Simulation summary

compound; system; method; remark; combined Bader charge of the atoms originally in the gas phase, with the products still adsorbed [e]
fluorinated bixbyite-phase Y2O3(111), surface F density 9.3 nm⁻²; etch step *YF2 + HF(g) → *YF2-F + H (on 1 O) (HF splitting its H-F bond), site Y initially bonded to O at 2.20, 2.22, 2.28, 2.33 Å and F at 2.29, 2.38 Å, 1.94 nm² cell; r2SCAN+rVV10; "the surface has many forms, and lower ones may exist; charges from the smooth valence density"; -0.11